[r²SCAN] Co3In7 [Im-3m]: bulk modulus = 75 GPa